Computed values

formula; system; functional; change in the cell's outward dipole (at the transition state, from the surface before the step) [e Å]; Hirshfeld charge of the reacting Si atom (at the transition state) [e]; Hirshfeld charge of the reacting C atom (at the transition state) [e]; change in the cell's outward dipole (with the products adsorbed, from the surface before the step) [e Å]
F-terminated Si(100)-(2×1) (one F per dimer atom); "etch step F2(g) → F (on a further Si and a further Si) + F (on the site's neighbour Si), with the surface's Si-Si parted (the first reaction of F2 near the C-Si back bond of (*Si)2(*SiF)CF; C in place of the reacting Si atom), 1.18 nm² supercell"; r2SCAN+rVV10; -0.02; 0.07; -0.12; 0.00